Mg16O4AsS11 (Cm) was studied in PBEsol, where its largest local spin magnetic moment μ_spin equals 0.437 μ_B.

A (11-20) slab of rhombohedral LaYAsSb (No. 160) (slab thickness = 4.3 Å) was studied in PBEsol, where its specific surface energy equals 0.99 J m⁻².

Within PET-OMat-S (machine-learned potential), monoclinic HfZrTiPd2Ni2As4 (No. 6) is found to have an average volume per atom of 16.8 Å3/atom.

Within PBEsol, a (100) slab of monoclinic KAuCl2 (potassium gold chloride) (No. 12) (slab thickness = 12.2 Å) is found to have a specific surface energy of 0.07 J m⁻².

A neutral Ti-on-Nb antisite (site 3 of 3) in Nb3TiC2Sn2 (P3m1) (32-atom cell, from the pure elements) was studied in PBEsol, where its defect formation enthalpy ΔHf equals -0.52 eV.

tetragonal intermetallic Ti5Ru3CoCu3 (No. 99) was studied in r2SCAN, where its unit-cell parameter a equals 3.131 angstrom and its unit cell dimension c equals 17.08 angstrom.

Within PBEsol, orthorhombic intermetallic Sc3Cu2Ga3 (No. 63) is found to have a density of states within about 0.4 eV of the Fermi energy of 0.667 states/eV per atom.

Within PBEsol+U, Be2HgZnSeTe3 (Pmm2) (remark: doubtful: it includes the strain energy of another functional's geometry) is found to have a formation energy referenced to the Pmm2 phases of Hg3ZnSeTe3 and Be3ZnSeTe3 of 24.01 meV/atom.

Within r2SCAN, a (110) slab of tetragonal intermetallic Ta2MoPd (No. 123) (slab thickness = 9.1 Å) is found to have a mean NN distance of 2.655 angstrom, a slab thickness between the outermost nuclei of 6.745 angstrom and a minimum interatomic distance of 2.623 angstrom.

Within r2SCAN+SOC, orthorhombic intermetallic In3Ag5 (No. 38) (remark: doubtful: it includes the strain energy of another functional's geometry) is found to have an enthalpy of mixing ΔH_mix with respect to pure P63/mmc silver and P63/mmc indium of -44.91 meV/atom.

The (11-20) surface of MgPbSSe (P-6m2) (10.0 Å film) was studied in HSE06, where its mean NN distance equals 2.654 angstrom, its slab thickness between the outermost nuclei equals 8.457 angstrom and its minimum interatomic distance equals 2.489 angstrom.

SrLaTi2O6 (P4/mmm) was studied in r2SCAN, where its average volume per atom equals 12.1 Å3/atom.